First-principles data

dititanium nitride (P42/mnm), Ir impurity, rich limits from the elemental reference phases or the onset of spontaneous vacancy formation, neglecting secondary compound phases
functional: RPBE on r2SCAN geometries
remark: the same calculation in r2SCAN missed its lab check
equilibrium activation energy of diffusion by Ti vacancies, from its most stable site (Ti-rich): 5.10 eV
equilibrium activation energy of diffusion by Ti vacancies, from its most stable site (N-rich): 3.32 eV